Simulation summary

When Cu2ZnSnO4 in P-3m1 (at 2 GPa) is calculated with rigid-ion Morse (force field), the volume is 13 Å³ per atom.